- rhombohedral zinc(II) chloride [R-3m, #166]: HSE06@PBE theoretical band gap 5.7 eV